Simulation summary

According to PBEsol, tetragonal MnFePd (I4mm) has an average DOS within approximately ±0.4 eV of the Fermi level of 1.185 states/eV per atom and a largest local magnetic moment (spin contribution) of 2.580 μ_B. At the PBEsol level, monoclinic HfVO4 (Pc) shows a total magnetic moment per atom of 0.17 μB per atom. According to PBE+U, tetragonal Na2VSiO5 (P4/nmm) has a cell parameter a of 6.493 Å and a unit-cell edge length c of 5.196 Å. According to PBE, monoclinic ordered Ge0.5Si0.5O2 (C2) (-1.5% uniaxial strain along [100]) has a cell parameter a of 8.906 Å, a cell parameter along the b axis of 5.061 Å, a unit-cell edge length c of 9.072 Å, a density ρ of 2.880 g/cc, a mean NN distance of 1.677 Å and a minimum first-shell coordination distance d_min of Si of 1.644 Å. According to WC, cubic ordered Cd0.75Zn0.25Te (P-43m) has a computed energy band gap of 0.53 eV. According to CHGNet 0.3.0 (machine-learned potential), trigonal Pt2Ga3 (P-3m1) (remark: without LO-TO splitting) has a top zone-centre optical mode of 158 cm⁻¹. According to r2SCAN, W2Hf2SeSTe6 (Pm) (remark: doubtful: it includes the strain energy of another functional's geometry) has an E_f of -0.54 eV atom⁻¹. According to PBEsol, rhombohedral PdNi4 (R-3m) (spins ferromagnetic) has an E_f of 0.07 eV atom⁻¹. According to r2SCAN, rhombohedral Li2Nb2O3Te3 (R3) (remark: doubtful: it includes the strain energy of another functional's geometry) has an E_f of -1.35 eV atom⁻¹. At the r2SCAN level, monoclinic Pb3NiTa2O9 (Cm) shows a computed band gap on the k-point mesh, which may exceed the true gap (0 if below 0.1 eV) of 2.06 eV. According to rSCAN, MgC2 (I4/mmm) has a computed energy band gap of 1.97 eV. At the PBEsol level, tetragonal Ga2AlAs3 (I-4m2) shows a cell parameter a of 4.011 Å, a unit-cell edge length c of 16.98 Å, a density ρ of 4.755 g/cc and a mean NN distance of 2.454 Å.